Simulation summary

At the GFN1-xTB (tight binding) level, a neutral germanium monovacancy (VGe) (next to 1 C) in Ge3C in #186 (32-atom host supercell) shows a DOS near E_F (about ±0.4 eV) of 0.211 states/eV per atom.
According to PET-MAD-S 1.6+D3(BJ) (machine-learned potential), Cd3Zn2S3Se2 in #160 has a bulk modulus of 61 GPa.
At the revPBE level, ordered Ba0.5Sr0.5O in #123 shows a ΔE_f of -2.61 eV/atom.
At the PBE level, N substituting for O in Li2PdO2 in Immm (6.25% N) shows a cell parameter a of 3.023 Å, a b-axis length of 3.802 Å, a lattice constant c of 9.300 Å, an average bond length at the dopant site (6 nearest neighbors) of 2.058 Å and a relative change in volume per atom of 0.548 %.
According to PBEsol, YScP2O8 in #119 has a longitudinal wave velocity of the polycrystalline aggregate of 7.870 km/s, a v_t (polycrystal) of 4.217 km/s and an elastic Debye temperature θ_D of 626.9 K.
According to PBEsol, the Cd2Hg2SeTe3 (11-20) surface in #156 (thickness t = 4.5 Å) has a VBM depth below vacuum of 5.39 eV.
According to HSE06+D3(BJ), a neutral oxygen self-interstitial (O_{i}) in MgZnSiO4 in #74 (28-atom host supercell) has a computed maximum bandgap in the neighbourhood of the Fermi energy of 5.038 eV and a computed highest occupied to lowest unoccupied eigenvalue gap of 5.038 eV.
According to PBE+D3(BJ), a sheet of Mo2SSe3 in Cm (2 layers) (remark: doubtful) has a CBM depth below vacuum of 3.73 eV.
According to PBEsol, a silicon dopant on a nitrogen site (SiN) in AlBN2 in #115 (site fraction 1/16) has a lattice constant c of 4.253 Å, an average bond length at the dopant site (4 nearest neighbors) of 2.016 Å and a relative change in volume per atom of 5.666 %.
According to PBE, the ordered Ta0.5Nb0.5P (100) surface in #44 (thickness t = 6.7 Å) has a mean nearest-neighbor separation of 2.464 Å, a distance between the top and bottom atomic planes of the slab of 5.273 Å and a minimum interatomic distance of 2.396 Å.
According to r2SCAN0, the (11-20) surface of YAlInN3 in P3m1 (8.1 Å film) has a computed minimum vertical band gap of 2.852 eV.
According to PBEsol, a nitrogen dopant on a carbon site (NC) in Mo2GaC MAX phase (25% N-doped) has a DOS near E_F (about ±0.4 eV) of 0.608 states/eV per atom.
At the PBE level, β-gallium oxide in #12 (remark: doubtful: it includes the strain energy of another functional's geometry) shows a ΔE_f of -1.76 eV/atom. In the lab, Ga2O3 (C2/m) shows a formation enthalpy of -1080 kJ/mol.
At the PBEsol level, a neutral Ge-on-Si antisite (next to 4 Si) in SiGe in P-3m1 (under -1.2% of biaxial strain in the (0001) plane, 32-atom cell, Si-rich) shows a defect formation energy of -0.03 eV.
At the PBEsol level, Pb2SSe in Pmmm (under +0.75% of biaxial strain in the (100) plane ({110} on the underlying cubic axes)) shows a cell parameter a of 4.218 Å, a b-axis length of 4.281 Å and a lattice constant c of 6.049 Å.
At the PBEsol level, the (10-10) surface of Li5Mg in P-62m (9.1 Å film) shows a specific surface energy of 0.55 J/m².